compound & space group & system & method & remark & overall ΔE per removed atom [eV] \\
\hline
fluorinated α-Al$_{2}$O$_{3}$(0001) with 10.2×10¹⁴ F/cm² & - & reaction Al* + 3 F* + 3 iPrOH(g) → Al vacancy + Al(OiPr)3(g) + 3 HF(g) at a top Al atom (originally bonded to 3 F and 3 O), reconstructed surface, 1.37 nm² cell & RPBE//r2SCAN+rVV10 & r2SCAN+rVV10 missed its lab check on which materials etch; the surface has many rebuilt forms, and lower ones may exist & 4.53 \\
ZrF$_{4}$ in amorphous form & - & reaction Zr* + 4 F* + 3 Si(CH3)3(OCH3)(g) → Zr vacancy + ZrF(OCH3)3(g) + 3 SiF(CH3)3(g) at a top Zr atom (originally bonded to 6 F), cell area 1.39 nm² & r2SCAN+rVV10 & this method missed its lab check on which materials etch; one site of one small amorphous model & 2.69 \\
CdF$_{2}$ (bulk) & Fm-3m & etch reaction CdF2(s) + 2 pyridine(g) → CdF2(py)2(g) (py = pyridine) & HSE06-D3(BJ)//r2SCAN+rVV10 & only r2SCAN+rVV10 has a lab check's verdict & 1.16 \\
LaCl$_{3}$ (bulk) & P63/m & etch reaction LaCl3(s) + 3 C2H6(g) → La(C2H5)3(g) + 3 HCl(g) & ωB97M-V//r2SCAN+rVV10 & only r2SCAN+rVV10 has a lab check's verdict & 12.02 \\